monoclinic CdMnSe2 (Pm), +2% biaxial strain parallel to (100) | DFT (LDA) | largest atomic spin magnetic moment 4.519 μ_B | strain energy Es 5.459 meV per atom | mean in-plane stress σ∥ (positive = tensile) 1.748 GPa
hexagonal WVSe2Te2 (P-6m2) | DFT-PBE | largest atomic spin magnetic moment 1.200 μ_B
rhombohedral CuFeC2O6 (R-3), at the lattice parameters of MnFeC2O6 | AM05+U | largest atomic spin magnetic moment 4.198 μ_B
trigonal Mg4V2O9 (P-3c1) | PBE+U | largest atomic spin magnetic moment 0.000 μ_B